DFT results

| Compound | Space group | Method | Result |
|---|---|---|---|
| La4CoInBi | Cmcm, no. 63 | r2SCAN meta-GGA | mean Bader basin volume (La) 26.6 Å³; mean Bader basin volume (Co) 20.6 Å³; mean Bader basin volume (In) 48.4 Å³; mean Bader basin volume (Bi) 49.8 Å³ |
| Cu2HgSiS4 | I-42m, no. 121 | r2SCAN meta-GGA | mean Bader basin volume (Cu) 13.7 Å³; mean Bader basin volume (Hg) 23.1 Å³; mean Bader basin volume (Si) 6.2 Å³; mean Bader basin volume (S) 24.2 Å³ |
| Ca2Au7Zn12 | P-3, no. 147 | r2SCAN meta-GGA | mean Bader basin volume (Ca) 14.1 Å³; mean Bader basin volume (Au) 25.5 Å³; mean Bader basin volume (Zn) 14.6 Å³ |
| Cs2TaNiSe4 | C2/c, no. 15 | r2SCAN+rVV10 | mean Bader basin volume (Cs) 38.8 Å³; mean Bader basin volume (Ni) 14.6 Å³; mean Bader basin volume (Ta) 15.9 Å³; mean Bader basin volume (Se) 38.3 Å³ |
| La3Fe2Si7 | Cmmm | r2SCAN meta-GGA | mean Bader basin volume (La) 20.4 Å³; mean Bader basin volume (Fe) 14.3 Å³; mean Bader basin volume (Si) 19.7 Å³ |
| Zr(IO3)4 | P4/n, no. 85 | r2SCAN+rVV10 | mean Bader basin volume (Zr) 9.7 Å³; mean Bader basin volume (I) 16.2 Å³; mean Bader basin volume (O) 14.6 Å³ |
| Mg2PSe | R3m, no. 160 | r2SCAN meta-GGA | mean Bader basin volume (Mg) 6.0 Å³; mean Bader basin volume (P) 30.2 Å³; mean Bader basin volume (Se) 36.3 Å³ |
| Y2Mo3Si4 | P21/c, no. 14 | r2SCAN meta-GGA | mean Bader basin volume (Y) 14.2 Å³; mean Bader basin volume (Mo) 16.9 Å³; mean Bader basin volume (Si) 18.0 Å³ |
| SrMgIn6 | P4/mmm, no. 123 | r2SCAN meta-GGA | mean Bader basin volume (Sr) 22.2 Å³; mean Bader basin volume (Mg) 8.0 Å³; mean Bader basin volume (In) 32.7 Å³ |
| Ag5Zn4Al | P4/mmm, no. 123 | r2SCAN meta-GGA | mean Bader basin volume (Ag) 18.6 Å³; mean Bader basin volume (Zn) 13.1 Å³; mean Bader basin volume (Al) 10.5 Å³ |
| TiPd2Pt | Cmcm | r2SCAN meta-GGA | mean Bader basin volume (Ti) 9.3 Å³; mean Bader basin volume (Pd) 15.8 Å³; mean Bader basin volume (Pt) 18.7 Å³ |
| Nb2IrAu | P4/mmm, no. 123 | r2SCAN meta-GGA | mean Bader basin volume (Nb) 13.7 Å³; mean Bader basin volume (Ir) 18.7 Å³; mean Bader basin volume (Au) 20.4 Å³ |
| ScAu3Al | C2/m, no. 12 | r2SCAN meta-GGA | mean Bader basin volume (Sc) 10.2 Å³; mean Bader basin volume (Au) 22.8 Å³; mean Bader basin volume (Al) 8.8 Å³ |
| CaNiAl | Pbcm, no. 57 | r2SCAN meta-GGA | mean Bader basin volume (Ca) 15.0 Å³; mean Bader basin volume (Ni) 27.3 Å³; mean Bader basin volume (Al) 14.9 Å³ |
| HfNb3Mn8 | Cm, no. 8 | r2SCAN meta-GGA | mean Bader basin volume (Hf) 14.8 Å³; mean Bader basin volume (Nb) 16.8 Å³; mean Bader basin volume (Mn) 14.3 Å³ |
| Ba3LaS4 | P2/c, no. 13 | r2SCAN+rVV10 | mean Bader basin volume (Ba) 27.6 Å³; mean Bader basin volume (La) 23.0 Å³; mean Bader basin volume (S) 34.2 Å³ |
| La4SbPSe2 | P2/m | r2SCAN+rVV10 | mean Bader basin volume (La) 23.5 Å³; mean Bader basin volume (Sb) 40.9 Å³; mean Bader basin volume (P) 33.8 Å³; mean Bader basin volume (Se) 34.4 Å³ |
| C2H3N3O5SZn2 | Pnma, no. 62 | r2SCAN+rVV10 | mean Bader basin volume (Zn) 9.5 Å³; mean Bader basin volume (C) 8.9 Å³; mean Bader basin volume (O) 15.4 Å³; mean Bader basin volume (N) 12.1 Å³; mean Bader basin volume (H) 4.5 Å³; mean Bader basin volume (S) 3.5 Å³ |
| Sr4Ca8Mg | C2/m, no. 12 | r2SCAN meta-GGA | mean Bader basin volume (Sr) 32.7 Å³; mean Bader basin volume (Ca) 47.9 Å³; mean Bader basin volume (Mg) 75.2 Å³ |
| TiTaMn2 | P4/mmm, no. 123 | r2SCAN meta-GGA | mean Bader basin volume (Ti) 9.7 Å³; mean Bader basin volume (Ta) 15.2 Å³; mean Bader basin volume (Mn) 14.9 Å³ |
| La2GaN3 | C2/c, no. 15 | r2SCAN meta-GGA | mean Bader basin volume (La) 19.2 Å³; mean Bader basin volume (Ga) 9.5 Å³; mean Bader basin volume (N) 15.2 Å³ |
| Ga7Al3 | C2/m, no. 12 | r2SCAN meta-GGA | mean Bader basin volume (Ga) 18.3 Å³; mean Bader basin volume (Al) 14.0 Å³ |
| VMoO5 (vanadyl molybdate) | Cm, no. 8 | r2SCAN+U | mean Bader basin volume (V) 7.3 Å³; mean Bader basin volume (Mo) 8.9 Å³; mean Bader basin volume (O) 13.7 Å³ |
| CaMgZn | P21/c | r2SCAN meta-GGA | mean Bader basin volume (Ca) 16.5 Å³; mean Bader basin volume (Mg) 16.6 Å³; mean Bader basin volume (Zn) 41.4 Å³ |